DFT results

r2SCAN+rVV10 predicts that Ba3SrLa2Te6 (C2/m) has a states at Fermi level with spin-orbit coupling of 0.40 per eV per atom.